According to r2SCAN+D3(BJ), an atomically thin sheet of MoVTe₄ (space group Cm) (number of layers: 3) has a density of states within about 0.2 eV of the Fermi level of 0.456 states/eV per atom.
At the hybrid DFT (HSE06) level, the Sr₂Ca₄La (112̄0) surface (space group P3m1) (7.8 Å thick film) shows a density of states within about 0.2 eV of the Fermi level of 1.106 states/eV per atom.
According to vdW-DF, the Mg₂CuAl (0001) surface (space group P6₃/mmc) (12.6 Å thick film) has a density of states within about 0.2 eV of the Fermi level of 0.336 states/eV per atom.
According to DFT (LDA), NiGe₄ (space group P4/nbm) (remark: doubtful) has a density of states within about 0.2 eV of the Fermi level of 0.361 states/eV per atom.
At the hybrid DFT (HSE06) level, a slab model of the (100) surface of CrB (t ≈ 9 Å, outermost Cr atoms replaced with Mo) shows a density of states within about 0.2 eV of the Fermi level of 0.364 states/eV per atom.
At the r2SCAN+rVV10 level, the SrCo₂GeP (100) surface (space group I4mm) (3.8 Å thick film) shows a density of states within about 0.2 eV of the Fermi level of 0.694 states/eV per atom.
According to r2SCAN+D3(BJ)-ATM, an atomically thin sheet of WMo₃ReS₁₀ (space group Cm) (number of layers: 2) has a density of states within about 0.2 eV of the Fermi level of 0.285 states/eV per atom.
According to AM05, Mg₃Y₄Ru₂ (space group P2/m) has a density of states within about 0.2 eV of the Fermi level of 0.797 states/eV per atom.
At the PBEsol+D3 level, GaAlNAs (space group Pmn2₁) shows a density of states within about 0.2 eV of the Fermi level of 0.066 states/eV per atom.
At the r2SCAN+rVV10 level, the SrNi₄P₂ (001) surface (space group P4₂/mnm) (8.7 Å thick film) shows a density of states within about 0.2 eV of the Fermi level of 0.845 states/eV per atom.
At the mBEEF level, CaMgAu₂ (space group R3̄m) shows a density of states within about 0.2 eV of the Fermi level of 0.436 states/eV per atom and a mean Fermi velocity of 7.941 10⁵ m/s.
According to DFT (r2SCAN), the (100) surface of USbTe (space group P4/nmm) (10.6 Å film) has a density of states within about 0.2 eV of the Fermi level of 0.918 states/eV per atom, a spin polarisation near the Fermi level of 97.00 % and a largest spin moment on one atom of 2.681 μB.
At the hybrid DFT (HSE06) level, YbAuIn (space group P6̄2m) (remark: doubtful) shows a density of states within about 0.2 eV of the Fermi level of 0.508 states/eV per atom.
According to DFT (r2SCAN), a slab model of the (100) surface of YNi₂Sb₂ (film thickness ~9 Å, plane indexed on the ordered lattice, Cu replacing the outermost Ni atoms) has a density of states within about 0.2 eV of the Fermi level of 0.513 states/eV per atom.
According to r2SCAN+rVV10, the Y₆Rh₅Ga (001) surface (space group Immm) (7.2 Å thick film) has a density of states within about 0.2 eV of the Fermi level of 0.668 states/eV per atom.
According to HSE12s, a slab model of the (100) surface of SrPt₂ZnGe (with a thickness of about 9 Å, orientation given in the ordered crystal's own axes) (remark: doubtful) has a density of states within about 0.2 eV of the Fermi level of 0.343 states/eV per atom.
At the hybrid DFT (HSE06) level, a slab model of the (100) surface of Ti₂Pd₂In (with a thickness of about 11 Å, orientation given in the ordered crystal's own axes) (remark: doubtful: the cells may be in different spin or electronic states, so their differences needn't come from the stated change) shows a density of states within about 0.2 eV of the Fermi level of 0.670 states/eV per atom.
According to DFT (PBEsol), a slab model of the (010) surface of TaPd₆Cu₅ (t_film ≈ 12 Å, surface ∥ parent {110}_tet, Ag replacing the outermost Cu) has a density of states within about 0.2 eV of the Fermi level of 0.318 states/eV per atom.
According to r2SCAN+rVV10, V2Mo3Cr4 (space group P-3m1) has a density of states within about 0.2 eV of the Fermi level of 0.505 states/eV per atom.
According to DFT (PBEsol), CoPt₃Ni₂ (space group C2/m) has a density of states within about 0.2 eV of the Fermi level of 1.297 states/eV per atom, a spin polarisation near the Fermi level of -60.57 % and a largest spin moment on one atom of 1.873 μB.
According to HSE12s, the BaZn₂Al (112̄0) surface (space group R3̄m) (4.4 Å thick film) has a density of states within about 0.2 eV of the Fermi level of 0.446 states/eV per atom.
According to AM05, the Ag₂Cu₃Al₈ (110) surface (space group Cmmm) (13.7 Å thick film) has a density of states within about 0.2 eV of the Fermi level of 0.327 states/eV per atom.
At the HISS level, the Ru₅Rh (101̄0) surface (space group R32) (8.1 Å thick film) shows a density of states within about 0.2 eV of the Fermi level of 0.817 states/eV per atom.
According to HSEsol, the (001) surface of RhCo3Ni2Al6 (space group C2/m) (12.2 Å film) has a density of states within about 0.2 eV of the Fermi level of 0.225 states/eV per atom, a spin polarisation near the Fermi level of 9.93 % and a largest spin moment on one atom of 1.589 μB.